Simulation summary

Within PBEsol+D3(BJ)-ATM, MoN in Pm-3m is found to have a density of states within about 0.4 eV of the Fermi level of 0.362 states/eV per atom.
The (100) facet of HfRhNiZn in I-4m2, #119 (4.0 Å thin film) was studied in MACE-MPA-0 (machine-learned potential), where its surface energy equals 1.56 J/m².
Within SevenNet-0 (machine-learned potential), the (110) facet of TaRuCoGa in F-43m, #216 (8.5 Å thin film) is found to have a surface energy of 1.58 J/m².
Yb2CoNi3Si4 in C222 was studied in PBEsol, where its net moment equals 0.05 μB per atom.
Within r2SCAN+SOC, a W-for-Ta substitution in Ta₂NbGa₂ in P4/mbm, #127 (substitution level 1/12) is found to have a density of states within about 0.4 eV of the Fermi level of 0.329 states/eV per atom.
Within GFN1-xTB (tight binding), the neutral Si vacancy (site 4 of 7) in Ge₃Si₇C₂ in Cm, #8 (36-atom host supercell) is found to have a density of states within about 0.4 eV of the Fermi level of 0.238 states/eV per atom.
Ta₂SnO₆ in C2/m, #12 was studied in PBEsol, where its hole mass (harmonic mean over directions) equals 1.709 m_e, its shear modulus (Hill average) equals 46.44 GPa, its Young's modulus (Hill average) equals 120.3 GPa, its Poisson's ratio (Hill average) equals 0.295 and its longitudinal speed of sound in a polycrystal equals 4.647 km/s.
Y2AgSe in Cmcm was studied in r2SCAN, where its energy of formation equals -1.20 eV per atom.